Simulation summary

| compound | system | method | remark | result |
|---|---|---|---|---|
| a-HfO2 with a surface OH coverage of 6.7 per nm² | reaction O-H* + Hf(MeCp)2Me2 → O-Hf(MeCp)Me2* + MeCpH (Hf(MeCp)2Me2 = dimethylbis(methylcyclopentadienyl)hafnium) at a full inhibitor layer of (dimethylamino)trimethylsilane (bound by SiMe3(NMe2) + H* → SiC3H9* + C2H7N; 2.5 per nm²), supercell area of 1.19 nm² | r2SCAN+rVV10 | not checked against measurements; from a constrained structure, not a true saddle; one patch of a glass that a learned potential made | ETS relative to the separated reactants 3.08 eV; activation barrier from the adsorbed state 3.82 eV; ETS(inhibited) − ETS(uninhibited), each at its best site 3.13 eV |
| dehydrated a-SiO2 (1.4 free OH nm⁻², strained and exposed Si) | reaction [C2H6N]* + MoCl5 → Cl* + [C2H6N]MoCl4 at a full inhibitor layer of (dimethylamino)trimethylsilane (bound by SiMe3(NMe2) → SiC3H9* + C2H6N*; 0.7 per nm²), supercell area of 1.45 nm² | rev-vdW-DF2//r2SCAN+rVV10 | not checked against measurements; one patch of a glass that a learned potential made; the slab has a lower form | ETS relative to the separated reactants 0.74 eV; activation barrier from the adsorbed state 1.57 eV; reaction energy to the adsorbed products, relative to the separated reactants -0.74 eV; reaction energy to the fully separated products, referenced to the separated reactants -0.24 eV |
| silicon-rich hydrogenated amorphous silicon nitride (SiN:H) with 13% H (modelled as Si52N56H16) | reaction Si-N + NH3 → Si-NH2 + H-N of one molecule with one Si-N bond, lowest found in a search over such bonds | r2SCAN+rVV10 | barely checked against measurements; the glass is a bond-switching model; probably about 0.2 eV too low, to judge by coupled cluster on molecules | saddle-point energy (isolated molecule + pristine glass taken as zero) 0.00 eV |
| clean Ru(0001) | reaction [C4H10O3P]H* + Hf(NMe2)4 → [C4H10O3P]Hf(NMe2)3* + HNMe2 (Hf(NMe2)4 = tetrakis(dimethylamido)hafnium) at a full inhibitor layer of butylphosphonic acid (bound by BuPO3H2 → PC4H10O3* + ½ H2; 5.7 per nm²), less one molecule per cell,, supercell area of 1.57 nm² | rev-vdW-DF2//r2SCAN+rVV10 | not checked against measurements; a lower path may exist; an inhibitor lifts off the surface, over an unknown barrier; from a constrained structure, not a true saddle; the reference layer relaxed to a lower form | ETS relative to the separated reactants 0.56 eV; activation barrier from the adsorbed state 1.11 eV |
| bare W(110) | reaction Si2Cl6 → Si2Cl5* + Cl* at a full inhibitor layer of (dimethylamino)trimethylsilane (bound by SiMe3(NMe2) → SiC5H14N* + ½ H2; 2.0 per nm²), 1.48 nm² cell | r2SCAN+rVV10 | not checked against measurements; from a constrained structure, not a true saddle; the inhibitors move aside, over an unknown barrier; the top may be a constrained point on the way into the layer | ETS relative to the separated reactants 0.74 eV; ETS(inhibited) − ETS(uninhibited), each at its best site 1.46 eV |
| a-Al2O3 with a surface OH coverage of 7.2 per nm² | reaction [C6H5N]H* + Hf(NMe2)4 → [C6H5N]Hf(NMe2)3* + HNMe2 (Hf(NMe2)4 = tetrakis(dimethylamido)hafnium) at a full inhibitor layer of aniline (bound by aniline + OH* → C6H6N* + H2O; 4.5 per nm²), supercell area of 1.11 nm² | rev-vdW-DF2//r2SCAN+rVV10 | not checked against measurements; from a constrained structure, not a true saddle; one patch of a glass that a learned potential made; the slab has a lower form | ETS relative to the separated reactants 4.68 eV; activation barrier from the adsorbed state 5.30 eV |
| amorphous Si3N4, surface groups: 4.3 NH2/nm² + 4.3 NH/nm² | reaction [CH3O3S]* + Ru(tmm)(CO)3 → [CH3O3S]Ru(tmm)(CO)2* + CO (Ru(tmm)(CO)3 = tricarbonyl(trimethylenemethane)ruthenium) at a full inhibitor layer of methanesulfonic acid (bound by MeSO3H + NH2* → CH3SO3* + NH3; 3.4 per nm²), less one molecule per cell,, supercell area of 1.16 nm² | ωB97M-V//r2SCAN+rVV10 | not checked against measurements; an unconfirmed saddle; its edge-sharing tetrahedra may be unusually reactive; one patch of a glass that a learned potential made; the slab has a lower form | ETS relative to the separated reactants 1.08 eV; activation barrier from the adsorbed state 1.79 eV |
| bare Cu(111) | reaction Ru(EtCp)2 → C14H17Ru* + H* (by C-H scission; Ru(EtCp)2 = bis(ethylcyclopentadienyl)ruthenium) at a full inhibitor layer of 1-octanethiol (bound by OctSH → C8H17S* + ½ H2; 6.1 per nm²), less one molecule per cell,, 1.48 nm² cell | rev-vdW-DF2//r2SCAN+rVV10 | not checked against measurements; a structure isn't fully relaxed; from a constrained structure, not a true saddle | ETS relative to the separated reactants 3.67 eV; activation barrier from the adsorbed state 4.25 eV; ETS(inhibited) − ETS(uninhibited), each at its best site 3.33 eV |
| bare Mo(110) | reaction [C4H9S]* + Mo(PhEt)2 → [C4H9S]Mo(PhEt)* + PhEt (Mo(PhEt)2 = bis(ethylbenzene)molybdenum) at a full inhibitor layer of butanethiol (bound by BuSH → C4H9S* + ½ H2; 5.9 per nm²), less one molecule per cell,, 1.54 nm² cell | r2SCAN+rVV10 | not checked against measurements; a structure isn't fully relaxed; from a constrained structure, not a true saddle; its electronic state is in doubt | ETS relative to the separated reactants 4.94 eV |
| a-TiO2 with a surface OH coverage of 4.1 per nm² | reaction Ru(acac)3 → Ru(acac)2* + acac* (Ru(acac)3 = tris(acetylacetonato)ruthenium), supercell area of 1.46 nm² | r2SCAN+rVV10 | this method missed its lab check on barriers; one patch of a glass that a learned potential made | ETS relative to the separated reactants -0.06 eV |
| non-crystalline ZrO2 | reaction Zr-O + H2O → Zr-OH + H-O of one molecule with one Zr-O bond, averaged over 3 representative bonds | rev-vdW-DF2 on r2SCAN+rVV10 geometries | barely checked against measurements; a learned potential made the glass; probably about 0.2 eV too low, to judge by coupled cluster on molecules; the search is unsure in glasses with a metal; at some sites the attacked bond doesn't fully break | saddle-point energy (isolated molecule + pristine glass taken as zero) 1.72 eV |
| a-Ta2O5 with a surface OH coverage of 4.7 per nm² | reaction O-[C4H12NSi]* + MoO2Cl2 → O-MoOCl2(O[C4H12NSi])* at a full inhibitor layer of bis(dimethylamino)dimethylsilane (bound by SiMe2(NMe2)2 + H* → SiC4H12N* + C2H7N; 3.1 per nm²), supercell area of 1.27 nm² | rev-vdW-DF2//r2SCAN+rVV10 | not checked against measurements; one patch of a glass that a learned potential made; the slab has a lower form | ETS relative to the separated reactants 1.53 eV; activation barrier from the adsorbed state 2.25 eV; reaction energy to the adsorbed products, relative to the separated reactants 0.11 eV |